{"compound": "tetragonal cesium sodium telluride (CsNaTe)", "space_group": "P4/nmm", "system": "(1 0 0) surface, 7.9-Å-thick slab", "method": "HISS", "calculated minimum direct band gap [eV]": 2.516}